When cubic BaH6IrLi (F-43m) is calculated with DFT (PBEsol), the formation enthalpy is -0.54 eV/atom.